DFT results

AgNi2TeO6 [P1] / r2SCAN+U / avg. on-site spring constant k of Ag: 158 N/m / avg. on-site spring constant k of Ni: 183 N/m / avg. on-site spring constant k of Te: 620 N/m / avg. on-site spring constant k of O: 203 N/m